compound, symmetry, system, functional, remark, result
clean (110) surface of tungsten, -, "Ga atom (in C4H10Ga; bonded to 2 C, and to 4 W of the surface) of reacted GaEt3 (split into C4H10Ga (on W) and C2H5 (on W)), adsorption density 0.88 nm⁻²", RPBE ΔSCF on r2SCAN+rVV10 geometries, "its lab check passed, but had no case like this; its calibration, in a metal, may not carry over; other products may be lower", "core-level Ga 2p3/2 binding energy (from the Fermi level, calibrated to one measured line) 1116.08 eV"
Si2N2O, Cmc21, "C on N's site next to a vacancy of O, charge 0, spin 1/2, about C1 symmetry, nucleus: O with 2 Si at 1.63 Å, 2.89 Å from the atom with the most spin", HSE06, -, net p spin on the atom (in its PAW sphere) 0.011 electrons
amorphous In-Ga-Zn-O (In:Ga:Zn = 1:2:1), -, "O atom (bonded to 1 In, 2 Ga and 1 Zn; 3.17 Å from the defect) at an O vacancy (charge 0; the missing O was bonded to 1 Ga and 3 Zn; nearest metals Zn at 1.5 Å, Zn at 1.6 Å, Zn at 1.6 Å, Ga at 2.7 Å and In at 3.5 Å)", HSE06 on r2SCAN geometries, such values missed their lab check; a learned potential made the glass, quadrupole coupling C_Q of ¹⁷O -1.57 MHz
reaction 2 MoOCl3(g) + 2 SiH4(g) → Mo(s) + MoO2Cl2(g) + 2 SiCl2(g) + 4 H2(g), -, -, ωB97M-V with measured sublimation enthalpies, this method missed its lab check, reaction enthalpy at 298 K -0.92 eV
sublimation Nb2(C6H7P)4Cl8(s) → Nb2(C6H7P)4Cl8(g) (C6H7P has SMILES Pc1ccccc1), -, orthorhombic molecular crystal in Pbca with 4 formula units in the unit cell, PBE0-D4//rev-vdW-DF2, the same calculation in rev-vdW-DF2 missed its lab check on differences between like compounds, static sublimation energy (no vibrations) 248.3 kJ/mol; sublimation enthalpy at 298 K (estimated as the static energy minus 2RT) 243.4 kJ/mol; D4 dispersion part of the static sublimation energy 251.6 kJ/mol
monolayer of PtS₂ atop a polar Ga₂S₃ monolayer isostructural with α-In₂Se₃, -, "1x1 on 1x1, misfit strain in the polar layer, difference between its polarization states, P toward PtS₂ minus P away", r2SCAN+rVV10, not checked against measurements, change in energy 0.71 meV/Å²; change in the electrostatic potential step (vacuum above minus below) 3.216 V; change in the conduction band offset (PtS2's edge minus the polar layer's) -1.561 eV; change in the mean electrostatic potential at PtS2's atoms relative to the polar layer's 1.577 V
surface-hydroxylated (0001) α-Al₂O₃ (areal density of bridging OH = 15.3 nm⁻²), -, "surface O atom (bonded to H and 2 Al, and to Zr of the adsorbate; donating 2 H bonds to O; level with the adsorbate-free surface's top heavy atom; one of 3 alike) beside intact adsorbed ZrF4, adsorption density 0.73 nm⁻²", PBEsol ΔSCF on r2SCAN+rVV10 geometries, "its lab check passed, but had no case like this", "core-level O 1s binding energy (from the vacuum level of the adsorbate-free surface, calibrated to one measured line) 535.92 eV; core-level O 1s binding-energy shift (relative to the substrate's own line) 1.58 eV"
reaction Ru(C6H6)(chd)* + O* → Ru(C6H6)* + cyclo[CH(O)CH2CH2CHCHCH]* on Ru(0001) precovered with 5.0 O per nm², -, "1.59 nm² cell, chd: 1,3-cyclohexadiene", RPBE//rev-vdW-DF2, "only an estimate, as no saddle converged", activation barrier from the separately adsorbed reactants 4.45 eV
"La-doped m-Hf₀.₅Zr₀.₅O₂ (P21/c), 6.25 cat% La, with 1.56% compensating O vacancies", -, "in-plane lattice fixed to the polar phase's (001) plane at +3% biaxial strain, most stable orientation of this phase, one Hf₁₅Zr₁₅La₂O₆₃ special quasirandom structure", r2SCAN+rVV10, -, effective coordination number of La 6.1; mean bond length of La 2.361 Å; effective coordination number of Hf 6.5; mean bond length of Hf 2.131 Å; effective coordination number of Zr 6.5; mean bond length of Zr 2.143 Å
the aqueous cleavage of the Ti-O bond of Ti(OH)2F-OTi(OH)3 (a cluster model of TiO2) by F⁻, -, "3 further explicit waters, etchant at 1 mol/L, a path on which the metal first binds the new group", PBE0-D3(BJ)/SMD//B3LYP-D4, "this method missed its lab check; the change with temperature is unreliable; the metal has fewer neighbors than in many solids, so may react far more easily than its film; the metal may hold too few waters; ωB97M-V's barriers on metals are below measured ones; forms with a further bridge, which can be much lower, were left out", "log10 of the Eyring rate per bond in s⁻¹ (80 °C, 1 mol/L of etchant) 6.6"
a-InZnO (In:Zn = 1:5), -, "Zn atom (bonded to 5 O; 3.84 Å from the defect) at an O vacancy holding two H (charge +2; as one H on metal and a hydroxyl; the missing O was bonded to 1 In and 3 Zn; nearest metals Zn at 1.9 Å, Zn at 2.2 Å, In at 2.3 Å, Zn at 2.8 Å and Zn at 3.1 Å)", LAK on r2SCAN geometries, such values missed their lab check; a learned potential made the glass, quadrupole coupling C_Q of ⁶⁷Zn 24.0 MHz
substitutional Ir on the Mo site in amorphous MoN, -, site-averaged, RPBE on r2SCAN geometries, not checked against measurements; a learned potential made the glass; some hops don't start from their lowest state; some hops end in hardly any well; sites were chosen for an easy hop of the host's atom, barrier to hop into a neighbouring Mo vacancy 1.07 eV
rock-salt MgO with 2 Ba for Mg in 16 formula units, -, "one quasi-random cell, stress-free, space group Fmm2, pseudocubic axes a ≤ b ≤ c, single domain at 0 K and fixed strain", LDA, "the same calculation in r2SCAN+rVV10 missed its lab check; the rock-salt cell is partly reconstructed; r2SCAN+rVV10 misses the rise in permittivity seen in real (Be,Mg)O films", mean static permittivity 11.7; static permittivity along a 9.99; static permittivity along b 12.6; static permittivity along c 12.6
amorphous SiO2 with 4.1 OH per nm², -, "(cyclopentadienyl)tris(dimethylamido)hafnium adsorbed on a full inhibitor layer of butylphosphonic acid (bound by BuPO3H2 + OH* → PC4H10O3* + H2O; 3.4 per nm²), 1.45 nm² cell", r2SCAN+rVV10, one patch of a glass that a learned potential made; the slab has a lower form, shortest distance from the molecule's H to an inhibitor's O 2.38 Å; height of the precursor's Hf above the undisturbed layer's top heavy atom 0.5 Å; net Bader charge of the adsorbed molecule 0.01 e
helium–gold neutral-atom pair in isolation, -, "sign convention: + for a positive Au end, state: lowest found", scalar-relativistic r2SCAN, -, dipole moment (2.4 Å apart) -0.54 D; dipole moment (2.6 Å apart) -0.36 D; dipole moment (2.8 Å apart) -0.23 D
the reaction Ti(NH3)F3* → Ti(NH2)F3* + H* on N/Ti-terminated TiN(100), -, -, harmonic transition-state theory on rev-vdW-DF2, this method missed its lab check on barriers, "log10 of the forward rate constant in s⁻¹ (200 °C) 7.5; log10 of the forward rate constant in s⁻¹ (300 °C) 8.2; log10 of the forward rate constant in s⁻¹ (400 °C) 8.7; log10 of the backward rate constant in s⁻¹ (300 °C, per site at unit coverages) 2.3"
cubic GaAs, -, "Cl substituting for As (Cl_As), charge state +2, free-carrier scattering neglected, defect concentration 1 × 10²⁰ cm⁻³", HSE06 (partly with r2SCAN force constants) + T-matrix and Boltzmann transport, "the same calculation in r2SCAN missed its lab check on dopants that give free carriers; the defect's scattering is probably a little low; rough, as a distortion around the defect is nearly unstable", mean phonon-defect scattering rate from the force-constant change alone (0.5 THz) 0.31 ns⁻¹; mean phonon-defect scattering rate from the force-constant change alone (1 THz) 17 ns⁻¹; mean phonon-defect scattering rate from the force-constant change alone (1.5 THz) 56 ns⁻¹; mean phonon-defect scattering rate from the force-constant change alone (2 THz) 20 ns⁻¹; mean phonon-defect scattering rate from the force-constant change alone (3 THz) 30 ns⁻¹; mean phonon-defect scattering rate from the force-constant change alone (4 THz) 130 ns⁻¹
amorphous SiOCN with 11% H (modelled as Si40O40N18C10H14), -, "reaction Si-O + H2O → Si-OH + H-O of one molecule with one Si-O bond, at one 1.66 Å bond picked as typical, with the attacked Si bonded to 2 O, 1 N and 1 C, and the leaving O to 2 Si at an angle of 120° to the bond", rev-vdW-DF2 on r2SCAN+rVV10 geometries, "barely checked against measurements; the glass is a bond-switching model; probably about 0.2 eV too low, to judge by coupled cluster on molecules; the attacked bond doesn't fully break", transition-state energy (relative to the free gas and the empty glass) 1.47 eV; activation barrier (from the molecule's lowest state beside the bond) 1.85 eV
an interstitial H2 molecule in amorphous In-Ga oxide (In:Ga = 1:2), -, "mean over sites beside voids, Fermi level at the conduction band minimum, against H2 gas", HSE06, a learned potential made the glass; not checked against measurements, "formation energy (charge 0, where H2 stays whole) 0.35 eV"
(0001)-oriented β-Si₃N₄ with surface concentrations of 6.0 × 10¹⁴ NH₂/cm² and 6.0 × 10¹⁴ NH/cm², -, "N atom (in ClH7HfN3Si; bonded to 2 H and Hf; accepting an H bond from N) of the adsorbed product of the step Hf-N-H* + SiH2Cl2 → Hf-N-SiH2Cl* + HCl (earlier: HfCl4 binds at N-H and loses Cl as HCl, then NH3 replaces the grafted group's Cl with NH2, releasing HCl (three times)), adsorption density 0.67 nm⁻²", HSE06 ΔSCF on r2SCAN+rVV10 geometries, not checked against measurements; the product may have lower forms, core-level N 1s binding-energy shift (relative to N bonded to 3 H in gaseous NH3) -4.27 eV
gas-phase reaction Fe(CO)4(N2) → Fe(CO)3(N2) + CO, -, -, a collision-limit estimate on ωB97M-V//PBE0-D3(BJ), "not checked against measurements; unsure, as CCSD(T) disagrees; a ground state's spin is unsure", log10 of an upper bound on the high-pressure rate constant in s⁻¹ (200 °C) 8.1; log10 of an upper bound on the high-pressure rate constant in s⁻¹ (300 °C) 10.2; log10 of an upper bound on the high-pressure rate constant in s⁻¹ (400 °C) 11.6
amorphous In-Ga-Zn oxide (In:Ga:Zn = 10:1:1), -, "In atom (bonded to 5 O; 3.81 Å from the defect) at an O vacancy holding two H (charge 0; as two H on metals; the missing O was bonded to 3 In and 1 Zn; nearest metals In at 2.1 Å, In at 2.2 Å, Zn at 2.3 Å, In at 3.1 Å and In at 3.2 Å)", LAK on r2SCAN geometries, "such values missed their lab check, which had only other elements; a learned potential made the glass", quadrupole coupling C_Q of ¹¹⁵In -135 MHz
the gas-phase dissociative ionization e⁻ + Fe(allyl)2 → Fe(allyl) + allyl⁺ + 2 e⁻, -, -, PBE0-D3(BJ)//ωB97X-D3(BJ), not checked against measurements; a ground state's spin is unsure, thermochemical threshold energy at 0 K 11.21 eV
Si–H oxidation reaction between SiH₂F-H and CH3C(O)OOH in water, -, "3 additional explicit water molecules, 1 M etchant, stepwise oxidation", PBE0-D3(BJ)/SMD//B3LYP-D4, this method missed its lab check, "Gibbs energy barrier at 25 °C (largest rise from the reactants or any minimum reached first) 71.5 kJ/mol; log10 of the Eyring rate per bond in s⁻¹ (25 °C, 1 mol/L of etchant) 0.3"